DFT results

* amorphous HfO2 with 6.7 OH per nm², then modified (added HCl: 0.8 per nm²), recoil ejection of Cl from the surface, kick along the outward normal to the Cl atom, which has 1 Cl-Hf bond to the surface and lies 1.27 Å below the highest atom, 1.19 nm² cell at 0 K: r2SCAN molecular dynamics (remark: not checked against measurements; it probably comes clear as an ion, and the cost of making it neutral is counted; a learned potential made the glass) energy threshold for recoil-induced ejection (E<sub>thr</sub>) 6.57 eV, E<sub>th</sub>(recoil)/E<sub>removal</sub>(frozen atoms) 1.14